GGA-PBEsol run on Sr3Ge2As4 in P-1 finished: net spin moment = 0.00 Bohr magnetons per atom
r²SCAN run on La2Pd in C2/m, No. 12 finished: net spin moment = 0.21 Bohr magnetons per atom
r²SCAN run on AlN (aluminium nitride) in P6cc, No. 184 finished: net spin moment = 0.00 Bohr magnetons per atom
r²SCAN run on Zr4As2O13 in C2 finished: net spin moment = 0.00 Bohr magnetons per atom
r2SCAN+rVV10 run on Tb3Mg2B4 in P-3m1, No. 164 (remark: 4f moments left out) finished: net spin moment = 0.00 Bohr magnetons per atom
r²SCAN run on LiMnPtSn in F-43m, No. 216 finished: net spin moment = 1.03 Bohr magnetons per atom
r2SCAN+rVV10 run on GaSb2 in R3m finished: net spin moment = 0.00 Bohr magnetons per atom
r²SCAN run on NaPt8Si6 in P4/mmm, No. 123 finished: net spin moment = 0.00 Bohr magnetons per atom
r2SCAN+rVV10 run on alpha-PbO2-type germanium(IV) oxide finished: net spin moment = 0.00 Bohr magnetons per atom
r2SCANh run on CaY8Mn7O24 in P-1, No. 2 finished: net spin moment = 0.68 Bohr magnetons per atom
r2SCAN+U run on NbWO5 in Pnma, No. 62 finished: net spin moment = 0.00 Bohr magnetons per atom
r²SCAN run on Hf3Ru2Pb2 in I4/mmm, No. 139 finished: net spin moment = 0.00 Bohr magnetons per atom
r2SCAN+rVV10 run on La3Pd3Bi4 in I-43d finished: net spin moment = 0.00 Bohr magnetons per atom
r²SCAN run on ThNi5 in P6/mmm, No. 191 finished: net spin moment = 0.23 Bohr magnetons per atom
rev-vdW-DF2 run on NaBiMg2ZnTe5 in R3m, No. 160 finished: net spin moment = 0.00 Bohr magnetons per atom
r2SCAN+rVV10 run on (SF6)(F2) in P-1 finished: net spin moment = 0.00 Bohr magnetons per atom
r²SCAN run on Cs2CaF4 in I4/mmm, No. 139 finished: net spin moment = 0.00 Bohr magnetons per atom
r2SCAN+rVV10 run on Rb2PbBr4 in Pbca, No. 61 finished: net spin moment = 0.00 Bohr magnetons per atom
r²SCAN run on Rb3Ta3W13S32 in P-6, No. 174 finished: net spin moment = 0.00 Bohr magnetons per atom
r²SCAN run on Ti2ReNi2Ga in Cmcm (remark: the magnetic order is undecided) finished: net spin moment = 0.00 Bohr magnetons per atom
r2SCAN+rVV10 run on BiAsTe3 in P21/m, No. 11 finished: net spin moment = 0.00 Bohr magnetons per atom
r²SCAN run on K2Pt3Ge3 in Cmcm, No. 63 finished: net spin moment = 0.00 Bohr magnetons per atom
r²SCAN run on ordered NiGa0.5Al0.5 in Fm-3m, No. 225 finished: net spin moment = 0.00 Bohr magnetons per atom
r²SCAN run on Sc4Hf8Ta4C15 in P2/m, No. 10 finished: net spin moment = 0.00 Bohr magnetons per atom
r2SCAN+rVV10 run on Cu2CdSiS4 in P21/m, No. 11 finished: net spin moment = 0.00 Bohr magnetons per atom
r²SCAN run on La8Ge5Se in I-4, No. 82 finished: net spin moment = 0.00 Bohr magnetons per atom
r²SCAN run on CoCu3Be8 in R3m finished: net spin moment = 0.00 Bohr magnetons per atom
GGA-PBEsol run on ZrIn26 in I4/mmm, No. 139 finished: net spin moment = 0.00 Bohr magnetons per atom
r²SCAN run on Ca3InTe4 in P4/nmm, No. 129 finished: net spin moment = 0.00 Bohr magnetons per atom
r2SCAN+rVV10 run on Li2BiTaO6 in R3, No. 146 finished: net spin moment = 0.00 Bohr magnetons per atom
r²SCAN run on Ca4Sc3Ir2O4 in I4/mmm, No. 139 finished: net spin moment = 0.00 Bohr magnetons per atom
r²SCAN run on InNb2MoO6 in Amm2, No. 38 finished: net spin moment = 0.00 Bohr magnetons per atom